First-principles data

| formula | case | method | remark | result |
|---|---|---|---|---|
| oxygen interstitial close to the amorphous Al2O3/amorphous InGa3Zn2O8 interface | 1.2 Å into the amorphous Al2O3 from interface 2, bonded to 1 Ga + 1 O + 1 Zn at charge +2, bonded to 2 Al + 1 Zn at charge -2, Fermi level at the VBM of amorphous InGa3Zn2O8, against O2 molecules | DFT-r2SCAN | one site in one model; not checked against measurements | ΔEf, charge state -1 1.89 eV |
| C atom adsorbed on Rh(211) at an O precoverage of 19.7 nm⁻² | cell cross-section 1.07 nm^2 | optB88-vdW//rev-vdW-DF2 | the same calculation in rev-vdW-DF2 missed its lab check on clean surfaces; the surface itself rearranges; the layer rearranges into a higher form than its reference, and a lower one may exist; an adsorbed state may be short-lived; may include a further rebuilding of the surface | formation energy with CH4(g) and H2(g) as reference states 2.63 eV; coverage-induced change in adsorption energy from the clean surface (positive if weaker) 1.56 eV |
| cyclo-C(CCH)CCHCHCH_ads at the Ir(211) surface | - | RPBE//rev-vdW-DF2 | the same calculation in rev-vdW-DF2 missed its lab check | formation energy with CH4(g) and H2(g) as reference states 9.12 eV |
| Ru(CH3)(CO) adsorbed on Ru(0001) | - | RPBE//rev-vdW-DF2 | the same calculation in rev-vdW-DF2 missed its lab check; some starts fell apart, so it may be short-lived | formation energy (reference phases: Ru(s), CH4(g), H2O(g), H2(g)) 2.85 eV |